Q: What does HSE06 + spin-orbit coupling give for CB electrons in BeAl$_2$SiN$_4$ in I-42m?
A: The thermoelectric power (TEP) at 300 K with doping of 1e+18 per cubic centimetre is -368 uV/K, the thermoelectric power (TEP) at 300 K with doping of 1e+19 per cubic centimetre is -181 uV/K and the thermoelectric power (TEP) at 300 K with doping of 1e+20 per cubic centimetre is -72 uV/K.

Q: What does HSE06 + spin-orbit coupling give for electrons in CaGa2O4 in Pna21?
A: The thermoelectric power (TEP) at 300 K with doping of 1e+18 per cubic centimetre is -367 uV/K, the thermoelectric power (TEP) at 300 K with doping of 1e+19 per cubic centimetre is -180 uV/K and the thermoelectric power (TEP) at 300 K with doping of 1e+20 per cubic centimetre is -53 uV/K.

Q: What does HSE06 + spin-orbit coupling give for CB electrons in Mg$_3$MoN$_4$ in C2/m?
A: The thermoelectric power (TEP) at 300 K with doping of 1e+18 per cubic centimetre is -556 uV/K, the thermoelectric power (TEP) at 300 K with doping of 1e+19 per cubic centimetre is -359 uV/K, the thermoelectric power (TEP) at 300 K with doping of 1e+20 per cubic centimetre is -175 uV/K and the thermoelectric power (TEP) at 300 K with doping of 1e+21 per cubic centimetre is -68 uV/K.

Q: What does r2SCAN + spin-orbit coupling give for CB electrons in BaInAlF$_6$ in P3m1?
A: The thermoelectric power (TEP) at 300 K with doping of 1e+18 per cubic centimetre is -569 uV/K, the thermoelectric power (TEP) at 300 K with doping of 1e+19 per cubic centimetre is -374 uV/K, the thermoelectric power (TEP) at 300 K with doping of 1e+20 per cubic centimetre is -206 uV/K and the thermoelectric power (TEP) at 300 K with doping of 1e+21 per cubic centimetre is -84 uV/K.

Task: estimate the HSE06 + spin-orbit coupling result for holes in BaY6Si3B6O24F2 in P3m1 (remark: The holes are so heavy that they may hop rather than move in bands, which the calculation assumes).
Answer: thermoelectric power (TEP) at 300 K with doping of 1e+18 per cubic centimetre 811 uV/K, thermoelectric power (TEP) at 300 K with doping of 1e+19 per cubic centimetre 612 uV/K, thermoelectric power (TEP) at 300 K with doping of 1e+20 per cubic centimetre 414 uV/K and thermoelectric power (TEP) at 300 K with doping of 1e+21 per cubic centimetre 212 uV/K

Q: What does HSE06 + spin-orbit coupling give for electrons in KVO2(SeO4)·3H2O in P21?
A: The thermoelectric power (TEP) at 300 K with doping of 1e+18 per cubic centimetre is -723 uV/K, the thermoelectric power (TEP) at 300 K with doping of 1e+19 per cubic centimetre is -524 uV/K, the thermoelectric power (TEP) at 300 K with doping of 1e+20 per cubic centimetre is -328 uV/K and the thermoelectric power (TEP) at 300 K with doping of 1e+21 per cubic centimetre is -142 uV/K.

Q: What does r2SCAN + spin-orbit coupling give for valence-band holes in CsCu$_2$ICl$_2$ in P2$_1$/m?
A: The thermoelectric power (TEP) at 300 K with doping of 1e+18 per cubic centimetre is 652 uV/K, the thermoelectric power (TEP) at 300 K with doping of 1e+19 per cubic centimetre is 454 uV/K, the thermoelectric power (TEP) at 300 K with doping of 1e+20 per cubic centimetre is 259 uV/K and the thermoelectric power (TEP) at 300 K with doping of 1e+21 per cubic centimetre is 77 uV/K.

Task: estimate the r2SCAN + spin-orbit coupling result for holes in MgZnO2 in P3m1.
Answer: thermoelectric power (TEP) at 300 K with doping of 1e+18 per cubic centimetre 722 uV/K, thermoelectric power (TEP) at 300 K with doping of 1e+19 per cubic centimetre 524 uV/K, thermoelectric power (TEP) at 300 K with doping of 1e+20 per cubic centimetre 328 uV/K and thermoelectric power (TEP) at 300 K with doping of 1e+21 per cubic centimetre 152 uV/K

Q: What does r2SCAN + spin-orbit coupling give for valence-band holes in ordered BeGe$_{0.5}$Si$_{0.5}$As$_2$ in I-4 (remark: The undoped crystal's own electrons and holes change the coefficient by 10 μV/K or more up to 10¹⁸ per cm³ at 900 K, and the second set's often at heavier doping and lower temperature too. Those values hang on the gap, and on giving electrons and holes the same relaxation time. r2SCAN usually makes a gap too narrow. HSE06 gives these bands a gap of 1.15 eV)?
A: The thermoelectric power (TEP) at 300 K with doping of 1e+18 per cubic centimetre is 436 uV/K, the thermoelectric power (TEP) at 300 K with doping of 1e+19 per cubic centimetre is 249 uV/K, the thermoelectric power (TEP) at 300 K with doping of 1e+20 per cubic centimetre is 105 uV/K and the thermoelectric power (TEP) at 300 K with doping of 1e+21 per cubic centimetre is 37 uV/K.

Q: What does HSE06 + spin-orbit coupling give for valence-band holes in YInWO$_6$ in P4$_2$nm?
A: The thermoelectric power (TEP) at 300 K with doping of 1e+18 per cubic centimetre is 600 uV/K, the thermoelectric power (TEP) at 300 K with doping of 1e+19 per cubic centimetre is 403 uV/K, the thermoelectric power (TEP) at 300 K with doping of 1e+20 per cubic centimetre is 213 uV/K and the thermoelectric power (TEP) at 300 K with doping of 1e+21 per cubic centimetre is 62 uV/K.

Q: What does r2SCAN + spin-orbit coupling give for holes in AuAsS in Pca21 (remark: The undoped crystal's own electrons and holes change the coefficient by 10 μV/K or more up to 10¹⁸ per cm³ at 600 K and up to 10¹⁹ at 900 K, and the second set's often at heavier doping and lower temperature too. Those values hang on the gap, and on giving electrons and holes the same relaxation time. r2SCAN usually makes a gap too narrow. HSE06 gives these bands a gap of 0.84 eV)?
A: The thermoelectric power (TEP) at 300 K with doping of 1e+18 per cubic centimetre is 549 uV/K, the thermoelectric power (TEP) at 300 K with doping of 1e+19 per cubic centimetre is 352 uV/K, the thermoelectric power (TEP) at 300 K with doping of 1e+20 per cubic centimetre is 171 uV/K and the thermoelectric power (TEP) at 300 K with doping of 1e+21 per cubic centimetre is 45 uV/K.

Q: What does r2SCAN + spin-orbit coupling give for CB electrons in diarsenic triselenide in P-1?
A: The thermoelectric power (TEP) at 300 K with doping of 1e+18 per cubic centimetre is -518 uV/K, the thermoelectric power (TEP) at 300 K with doping of 1e+19 per cubic centimetre is -321 uV/K, the thermoelectric power (TEP) at 300 K with doping of 1e+20 per cubic centimetre is -140 uV/K and the thermoelectric power (TEP) at 300 K with doping of 1e+21 per cubic centimetre is -24 uV/K.